When an In atom (bonded to 5 O at 2.05 to 2.59 Å) in amorphous InGaZnO4 of low density (5.53 g/cm³) (defect-free, quenched sample 8) is calculated with r²SCAN with semicore states (remark: such values missed their lab check, which had only other elements; a learned potential made the glass; the sign means little, as η is near 1), the ¹¹⁵In NQCC (C_Q) is 297 MHz.